Computed values

When an O vacancy near the interface of ZrO2/SiO2 on Si(001) (1.7 Å deep in a-SiO2 beyond interface no. 3 (second interface of SiO2 with ZrO2), site bound to 2 Si) is calculated with TASK (remark: one site in one model; includes a wider rearrangement of the stack; not converged with the cell's size; the same calculation in HSE06 missed its lab check), the effective correlation energy U for defect charge q = +1 is -2.58 eV. We ran HSE06 on a complex of a F-on-N substitution and a Mn-on-Ga substitution in gallium nitride (charge -1, spin 5/2, about C1 symmetry, nucleus: Ga with 4 N at 1.91 to 1.97 Å, 3.15 Å from the atom with the most spin) (remark: the isotropic part lacks core polarization) and found that its gallium-69 contact hyperfine constant is 8.65 MHz and its axial hyperfine coupling constant b of ⁶⁹Ga (with A∥ = a + 2b) is 0.63 MHz. When an O atom (bonded to 2 In and 2 Zn; 3.37 Å from the defect) at an O vacancy (charge +2; the missing O was bonded to 1 In and 2 Zn; nearest metals In at 2.2 Å, Zn at 2.7 Å, Zn at 2.8 Å, Zn at 2.8 Å and Zn at 3.0 Å) in a-In–Ga–Zn–O with cation ratio In:Ga:Zn = 5:1:6 is calculated with r2SCAN (remark: such values missed their lab check; a learned potential made the glass; includes a lasting rearrangement of the glass), the ¹⁷O quadrupolar coupling constant C_Q is 1.75 MHz and the η (EFG) is 0.32. We ran ωB97M-V/SMD//B3LYP-D4 on the second intermediate in the aqueous cleavage of the Si-Si bond of SiF3-Si(OH)3 (a cluster model of silicon) by F⁻ (3 further explicit waters, etchant at 1 mol/L, associative path; at this point: adduct) and found that its Si-Si WBO (bond to leaving group) is 0.71, its IAO net charge q(Si) of the central atom is 1.68 e, its q_IAO(leaving Si) is 1.27 e and its WBI of the newly formed Si–O bond is 0.52. We ran HSE06 on Ga on Al's site next to Ti on Al's site in wurtzite AlN (P63mc) (charge 0, spin 1/2, about C1 symmetry, nucleus: Al with 4 N at 1.87 to 1.90 Å, 3.15 Å from the atom with the most spin) (remark: the isotropic part lacks core polarization) and found that its ²⁷Al principal hyperfine constant Aii (smallest in magnitude) is 11.9 MHz, its intermediate-magnitude principal value of the ²⁷Al hyperfine tensor is 12.3 MHz and its largest-magnitude principal value of the ²⁷Al hyperfine tensor is 15.5 MHz. When a Sr-on-In substitution in indium phosphide (charge state -1) is calculated with HSE06 (partly with r²SCAN force constants) + T-matrix (remark: not checked against measurements; the defect's scattering is probably a little low; a charged defect's resonance can depend on the cell's size), the lowest phonon scattering resonance frequency (sharp or broad) from phase-shift analysis is 1.4 THz. We ran DD-PBE0 on HSE06 geometries on a complex of a La-on-Hf substitution and a Nb-on-Hf substitution in monoclinic hafnium oxide (charge -1, spin 1/2, about C1 symmetry, nucleus: O with 1 Hf at 2.01 Å, 1 Nb at 2.02 Å and 1 La at 2.39 Å, 2.02 Å from the atom with the most spin) and found that its isotropic ¹⁷O hyperfine constant A_iso is 3.21 MHz, its ¹⁷O anisotropic HFCC A_aniso (A∥ = A_iso + 2A_aniso) is -5.04 MHz, its ¹⁷O quadrupole coupling constant is -2.11 MHz and its net unpaired spin inside the atomic Voronoi polyhedron is 0.041 electrons. We ran r²SCAN with HSE06 band edges on a Sr-on-Hf substitution in HZO (Cmmm, orthorhombic) (remark: a further charge may be stable) and found that its maximum stable charge state, q_max is 0.00 e and its q_min (lowest stable charge state) is -2 e. We ran r²SCAN+rVV10 on r²SCAN geometries on one impact of a neutral 5 eV Cl atom on Si(100)-(2×1):Br with one Br per dimer Si atom (normal incidence, aimed 0.1 Å from the highest Si atom, on a line passing 0.77 Å from an Br 2.1 Å above the top and 0.10 Å from an Si at the top, slab at 0 K, at the moment of greatest force on the projectile) (remark: not checked against measurements; one trajectory, not a mean) and found that its PE vs. resting slab + distant projectile is 2.84 eV. When the dissociation of SiH3CH3* into CH3* and SiH3* on the Si-terminated TaSi2(10-12) slab precovered by N(CH3)2 at 3.9 per nm² (1.53 nm² of surface per periodic cell) is calculated with harmonic transition-state theory on r²SCAN+rVV10//rev-vdW-DF2 (remark: the same calculation in rev-vdW-DF2 missed its lab check on clean surfaces' barriers; the layer rearranges into a higher form than its reference, and a lower one may exist; only an estimate, as no saddle converged), the log10 γ (reaction probability per gas-phase collision with the surface, no blocking by the layer, 300 °C) is -21.5. We ran DD-r²SCAN on Sb on Ge's site next to a vacancy of Ge in diamond-cubic Ge (Fd-3m) (in its lowest form at each charge) (remark: the spin is unsure) and found that its ΔV_rel (q = -1, EF = EV) is -8.0 Å^3, its defect relaxation volume in charge state -1 at EF = E_CBM is -15.7 Å^3, its strain derivative of the defect formation energy, dE_f/dε, for biaxial tension in the (001) plane, q = -1, EF at the VBM is 48 meV/%, its lowest slope of formation energy vs. tensile strain among defect orientations, uniaxial stress along [110], charge -1, Fermi level at the valence band maximum is 1 meV/% and its maximum strain derivative of the defect formation energy over orientations, uniaxial tension along [110], charge state -1, Fermi level at the VBM is 46 meV/%. When the ligand transfer F* + ZrCl4 → Cl* + ZrFCl3, which hands Cl to a top Li atom (originally bonded to 5 F) on (100) LiF surface (simulation cell with a 1.18 nm² cross-section parallel to the surface) is calculated with rev-vdW-DF2//r²SCAN+rVV10 (remark: not checked against measurements), the energy of the most stable bound configuration located relative to reactants at infinite separation is -0.78 eV and the ΔEr from the lowest-energy bound state found to the separated products is 0.94 eV. We ran PBEsol on titanium trialuminide (I4/mmm, tetragonal) (D0₂₂, (001)[010] shear, other stress components relaxed) (remark: not checked against measurements) and found that its γ_eng at τ_peak is 22.8 %. When the gas-phase oxidative addition Ir(hfac)(CO)2 + HI → IrH(hfac)I(CO)2 (hfac: hexafluoroacetylacetonate) is calculated with ωB97X-D3(BJ), the Hirshfeld charge q_Ir in reactant 1 is 0.10 e, the I–H bond length (reacting bond, second reactant) is 1.61 Å, the Mayer's bond order for the reacting iodine-hydrogen bond in the second-listed reactant is 0.99 and the q_Hirshfeld(I) in reactant 2 is -0.06 e. We ran ωB97X-D3(BJ) on the gas-phase silylation Ni(tmeda)Cl2 + SiH2Cl2 → Ni(SiHCl2)(tmeda)Cl + HCl (tmeda: tetramethylethylenediamine) and found that its distance between the Ni and Cl atoms of the reacting bond in the first reactant is 2.21 Å, its Ni-Cl Mayer BO (reacting bond, reactant 1) is 0.83, its Hirshfeld charge q_Ni in reactant 1 is 0.28 e, its H–Si bond length (reacting bond, second reactant) is 1.47 Å and its Mayer's bond order for the reacting hydrogen-silicon bond in the second-listed reactant is 0.94. We ran HSE06 on an Ir-on-Sb substitution in stibnite antimony trisulfide (Pnma, orthorhombic) (Wyckoff position 4c, coordinated by 5 S at an average distance of 2.70 Å) (remark: this charge state isn't settled) and found that its dNN(Ir–S) at q = +1 is 2.32 Å, its magnitude of the Ir displacement from its lattice site for defect charge +1 is 0.40 Å, its dNN(Ir–S) at q = 0 is 2.31 Å, its magnitude of the Ir displacement from its lattice site for defect charge 0 is 0.36 Å, its dNN(Ir–S) at q = -2 is 2.33 Å and its magnitude of the Ir displacement from its lattice site for defect charge -2 is 0.38 Å.